- CdPtPa (space group P-62m): r²SCAN signed spin polarisation of the current (majority +, minority −) 0.0 %, minimum plasma energy ħω_p over all directions 1.56 eV, largest principal value of the plasma frequency tensor 3.31 eV, product of bulk resistivity and electron mean free path 25.6 10⁻¹⁶ Ω m², ρλ figure of merit along the optimum axis 11.9 10⁻¹⁶ Ω m², ρλ figure of merit along the least favorable axis 60.1 10⁻¹⁶ Ω m²
- ThC2 (space group P3_121): GGA-PBEsol signed spin polarisation of the current (majority +, minority −) 0.0 %, difference between the maximum and minimum plasma frequencies 3.43 eV
- PrPd2In7 (space group I4/mmm): r²SCAN+rVV10 signed spin polarisation of the current (majority +, minority −) 0.0 %, r.m.s. velocity on the Fermi surface 9.09 10⁵ m/s, minimum plasma energy ħω_p over all directions 4.06 eV, product of bulk resistivity and electron mean free path 17.7 10⁻¹⁶ Ω m², ρλ figure of merit along the optimum axis 15.2 10⁻¹⁶ Ω m², ρλ figure of merit along the least favorable axis 26.7 10⁻¹⁶ Ω m²
- RuSc3 (space group I-42m): GGA-PBEsol signed spin polarisation of the current (majority +, minority −) 0.0 %
- Fe2RhPt (space group I4/mmm): r²SCAN signed spin polarisation of the current (majority +, minority −) 0.0 %, minimum plasma energy ħω_p over all directions 3.42 eV, largest principal value of the plasma frequency tensor 6.00 eV, product of bulk resistivity and electron mean free path 11.6 10⁻¹⁶ Ω m², ρλ figure of merit along the optimum axis 6.5 10⁻¹⁶ Ω m², ρλ figure of merit along the least favorable axis 18.8 10⁻¹⁶ Ω m²
- D022 Al3Ti: r²SCAN signed spin polarisation of the current (majority +, minority −) 0.0 %, minimum plasma energy ħω_p over all directions 4.14 eV, largest principal value of the plasma frequency tensor 4.54 eV, product of bulk resistivity and electron mean free path 14.4 10⁻¹⁶ Ω m², ρλ figure of merit along the optimum axis 14.1 10⁻¹⁶ Ω m², ρλ figure of merit along the least favorable axis 14.9 10⁻¹⁶ Ω m²
- Pd2CaSrN2 (space group Pmmm): r²SCAN+rVV10 signed spin polarisation of the current (majority +, minority −) 0.0 %, r.m.s. velocity on the Fermi surface 5.50 10⁵ m/s, minimum plasma energy ħω_p over all directions 1.17 eV, product of bulk resistivity and electron mean free path 12.7 10⁻¹⁶ Ω m², ρλ figure of merit along the optimum axis 4.5 10⁻¹⁶ Ω m², ρλ figure of merit along the least favorable axis 177.3 10⁻¹⁶ Ω m²
- Y3Ru4Zn2Sn5 (space group Immm): r²SCAN signed spin polarisation of the current (majority +, minority −) 0.0 %, minimum plasma energy ħω_p over all directions 2.41 eV, largest principal value of the plasma frequency tensor 4.50 eV, product of bulk resistivity and electron mean free path 17.8 10⁻¹⁶ Ω m², ρλ figure of merit along the optimum axis 10.4 10⁻¹⁶ Ω m², ρλ figure of merit along the least favorable axis 29.5 10⁻¹⁶ Ω m²